uncovered (111) face of iridium, C atom (bonded to N and 2 C, and to Ir of the surface; one of 2 alike) of intact adsorbed benzotriazole, adsorbed at an areal density of 0.98/nm² / PBEsol ΔSCF on r2SCAN+rVV10 geometries (remark: not checked against measurements) / core-level C 1s binding-energy shift (relative to C bonded to N and 2 C in gaseous benzotriazole, 1.38, 1.40 and 1.41 Å from its heavy neighbours, after adding the adsorbate-free surface's work function): -0.20 eV
ordered Hf<sub>0.5</sub>Zr<sub>0.5</sub>O<sub>2</sub> [Pc], C atom occupying an O lattice site adjacent to a C atom occupying an O lattice site, polar orthorhombic phase, Hf and Zr in alternate (001) planes, charge 0, on the O site with 2 Hf at 2.12 to 2.24 Å and 2 Zr at 2.15 to 2.26 Å and the O site with 2 Hf at 2.13 to 2.25 Å and 2 Zr at 2.13 to 2.26 Å, atom: C with 1 C at 1.36 Å, 2 Zr at 2.18 to 2.21 Å and 2 Hf at 2.32 to 2.58 Å, part of the defect / HSE06 ΔSCF on r2SCAN geometries (remark: such values missed their lab check) / C 1s XPS chemical shift vs. C on the O site (q = -2): 2.61 eV
bare Al(111), C atom (bonded to 3 H and N; one of 2 alike) of intact adsorbed SiMe3(NMe2), coverage 0.91 per nm² / PBEsol ΔSCF on r2SCAN+rVV10 geometries (remark: not checked against measurements; the hole is probably overscreened in this small cell) / C 1s BE shift from C attached to 3 H and one N in TMSDMA vapor, after addition of the adsorbate-free substrate's work function: -0.70 eV
p(2×1)-O/Mo(110) (0.5 ML, threefold hollow), C atom (bonded to 3 H and O; C-O 1.40 Å; one of 2 alike) of intact adsorbed Hf(OMe)4, adsorbed at an areal density of 0.89/nm² / RPBE ΔSCF on r2SCAN+rVV10 geometries (remark: not checked against measurements; the hole is probably overscreened in this small cell) / core-level C 1s binding-energy shift (relative to C bonded to 3 H and O in gaseous Hf(OMe)4, after adding the adsorbate-free surface's work function): -0.43 eV
surface-hydroxylated m-HfO<sub>2</sub>(-111) (2.3 OH_t and 2.3 OH_br per nm²), C atom (bonded to 3 H and C; one of 4 alike) of intact adsorbed SiH3(NiPr2), adsorbed at an areal density of 0.76/nm² / HSE06 ΔSCF on r2SCAN+rVV10 geometries (remark: not checked against measurements) / C 1s binding energy shift relative to C bonded to 3 H and C in gas-phase SiH<sub>3</sub>(NiPr<sub>2</sub>): -0.66 eV
(101) face of alpha-cristobalite SiO<sub>2</sub> carrying 4.9 hydroxyls per square nanometre as single silanols, C atom (in CH3AlCl; bonded to 3 H and Al) of the adsorbed product of the step O-H* + AlMe2Cl → O-AlMeCl* + CH4, adsorbed at an areal density of 0.61/nm² / HSE06 ΔSCF on r2SCAN+rVV10 geometries (remark: not checked against measurements; the product may have lower forms) / C 1s XPS chemical shift vs. gas-phase Al(CH3)2Cl (its C bonded to 3 H and Al): -0.63 eV
SiO<sub>2</sub>/4H-SiC (polar faces), C atom (bonded to 1 H at 1.08 Å and 3 Si at 1.86 to 1.87 Å; bonded to the added H; 0.8 Å into the 4H-SiC from the interface at the C face (000-1) of 4H-SiC) at interstitial H (charge 0; spin moment 1 μB; 0.3 Å into the amorphous SiO2 from the interface at the C face (000-1) of 4H-SiC) in a stack / r2SCAN ΔSCF on HSE06 geometries (remark: atoms' shifts narrowly missed their lab check; one small model of the interface; the mean of any spin-split line) / change in the same atom's C 1s binding energy on introducing the defect: -0.24 eV
amorphous Si<sub>3</sub>N<sub>4</sub> surface with 4.3 NH<sub>2</sub> and 4.3 NH groups per nm², C atom (in CH3; bonded to 3 H, and to Si of the surface) of reacted InMe3 (split into C2H6In (on N) and CH3 (on Si)), adsorbed at an areal density of 0.86/nm² / r2SCAN ΔSCF on r2SCAN+rVV10 geometries (remark: not checked against measurements; one small patch, and a learned potential made the glass; the surface is metastable, as it has a lower form; other products may be lower) / shift in carbon 1s binding energy from that of carbon bonded to 3 H and In in trimethylindium vapour: -1.07 eV / initial-state part of the C 1s shift (relative to C bonded to 3 H and In in gaseous InMe3): -0.35 eV / final-state (screening) part of the C 1s shift (relative to C bonded to 3 H and In in gaseous InMe3): -0.72 eV
surface-hydroxylated (0001) α-Al<sub>2</sub>O<sub>3</sub> (areal density of bridging OH = 15.3 nm⁻²), C atom (in C8H8O2Ru; bonded to O and Ru; one of 2 alike) of the adsorbed product of the step Ru(chd)(CO)3 → Ru(chd)(CO)2* + CO (chd = 1,3-cyclohexadiene), adsorbed at an areal density of 0.73/nm² / PBEsol ΔSCF on r2SCAN+rVV10 geometries (remark: not checked against measurements; the product may have lower forms) / core-level C 1s binding-energy shift (relative to C bonded to O and Ru in gaseous Ru(chd)(CO)3): -1.96 eV
amorphous InGaZnO4 with 6.9 OH per nm², C atom (in C6H18N3Ti; bonded to 3 H and N; one of 6 alike) of the adsorbed product of the step O-H* + Ti(NMe2)4 → O-Ti(NMe2)3* + HNMe2, coverage 0.86 per nm² / PBEsol ΔSCF on r2SCAN+rVV10 geometries (remark: not checked against measurements; one small patch, and a learned potential made the glass; the surface is metastable, as it has a lower form; the product may have lower forms) / shift in carbon 1s binding energy from that of carbon bonded to 3 H and N in gaseous tetrakis(dimethylamino)titanium: -0.69 eV
bare (100)-oriented silicon surface with asymmetric dimers in a primitive (2×2) pattern, C atom (in CH3; bonded to 3 H, and to Si of the surface) of reacted AlMe2Cl (split into CH3AlCl (on Si) and CH3 (on Si)), adsorbed at an areal density of 0.85/nm² / r2SCAN ΔSCF on r2SCAN+rVV10 geometries (remark: not checked against measurements; other products may be lower) / C 1s XPS chemical shift vs. gas-phase Al(CH3)2Cl (its C bonded to 3 H and Al): -1.19 eV / initial-state part of the C 1s shift (relative to C bonded to 3 H and Al in gaseous AlMe2Cl): 0.76 eV / final-state (screening) part of the C 1s shift (relative to C bonded to 3 H and Al in gaseous AlMe2Cl): -1.95 eV
uncovered (111) face of rhodium, C atom (bonded to H and 2 C, and to Rh of the surface; one of 3 alike) of intact adsorbed pyridine, adsorbed at an areal density of 1.01/nm² / PBEsol ΔSCF on r2SCAN+rVV10 geometries (remark: not checked against measurements) / core-level C 1s binding-energy shift (relative to C bonded to H and 2 C in gaseous pyridine, 1.39 and 1.39 Å from its heavy neighbours, after adding the adsorbate-free surface's work function): -1.26 eV
Ru(0001) surface with a monolayer of hydrogen adsorbed at fcc hollow sites, C atom (in C5H9N2, which has no bond to the surface; bonded to H and 2 N) of reacted 1,3-dimethylimidazol-2-ylidene (turned into C5H9N2 (with H from the slab, with no bond to the surface)), adsorbed at an areal density of 0.99/nm² / r2SCAN ΔSCF on r2SCAN+rVV10 geometries (remark: not checked against measurements; other products may be lower; a charge-transfer final state, so the main line may lie higher) / core-level C 1s binding-energy shift (relative to C bonded to 2 N in gaseous IMe, after adding the adsorbate-free surface's work function): 1.94 eV / final-state (screening) part of the C 1s shift (relative to C bonded to 2 N in gaseous IMe, after adding the adsorbate-free surface's work function): -3.12 eV
uncovered (110) face of tungsten, C atom (in C2H6Al; bonded to 3 H and Al, and to W of the surface) of reacted AlMe2Cl (split into C2H6Al (on W) and Cl (on W)), adsorbed at an areal density of 0.88/nm² / r2SCAN ΔSCF on r2SCAN+rVV10 geometries (remark: not checked against measurements; other products may be lower) / C 1s CLS (reference: C bonded to 3 H and Al in AlMe2Cl gas, WF of the adsorbate-free surface added): -1.62 eV / initial-state part of the C 1s shift (relative to C bonded to 3 H and Al in gaseous AlMe2Cl, after adding the adsorbate-free surface's work function): 1.34 eV / final-state (screening) part of the C 1s shift (relative to C bonded to 3 H and Al in gaseous AlMe2Cl, after adding the adsorbate-free surface's work function): -2.96 eV
clean TiN(100), C atom (bonded to 3 H and C; 4.3 Å above the adsorbate-free surface's top heavy atom) of intact adsorbed tBuCOOH, adsorbed at an areal density of 0.86/nm² / PBEsol ΔSCF on r2SCAN+rVV10 geometries (remark: not checked against measurements; at best metastable, as a reacted form is lower; the hole is probably overscreened in this small cell; a charge-transfer final state, so the main line may lie higher) / core-level C 1s binding-energy shift (relative to C bonded to 3 H and C in gaseous tBuCOOH, after adding the adsorbate-free surface's work function): -1.84 eV
bare NiAl(110), C atom (bonded to O and Mo; one of 4 alike) of intact adsorbed Mo(CO)6, coverage 1.08 per nm² / r2SCAN ΔSCF on r2SCAN+rVV10 geometries (remark: not checked against measurements; at best metastable, as a reacted form is lower) / C 1s core-level shift (work function of the adsorbate-free surface added) with respect to C bound to O and Mo in gaseous molybdenum hexacarbonyl: -2.35 eV / initial-state part of the C 1s shift (relative to C bonded to O and Mo in gaseous hexacarbonylmolybdenum, after adding the adsorbate-free surface's work function): 0.35 eV / final-state (screening) part of the C 1s shift (relative to C bonded to O and Mo in gaseous hexacarbonylmolybdenum, after adding the adsorbate-free surface's work function): -2.70 eV